transition-state theory on r2SCAN+rVV10 (no better than guessing on published processes) run on bare Mo(110) vs. β-Si3N4(0001) (6.0 nm⁻² OH, 6.0 nm⁻² NH), initial uptake of MoCl5 after the inhibitor butanal (100 Pa; a layer with a one-molecule gap in each cell wherever it stays), precursor at 10 Pa (remark: this method missed its lab check on sticking probabilities; first steps on ideal surfaces, not a film's selectivity; the limits are for a further step that takes 1 s or no time; the slab has a lower form; this approach missed its lab check on selectivity; uptake on Mo(110) is rough; uptake on hydroxylated Si3N4 may be too high) finished: lower limit of lg of the ratio of uptake rates, Mo(110) over hydroxylated Si3N4, at 250 °C = 0.0, lower limit of lg of the ratio of uptake rates, Mo(110) over hydroxylated Si3N4, at 550 °C = 3.2, upper bound on log₁₀(r_Mo(110)/r_Si3N4) for hydroxylated Si3N4 at 250 °C = 4.8, upper bound on log₁₀(r_Mo(110)/r_Si3N4) for hydroxylated Si3N4 at 550 °C = 4.7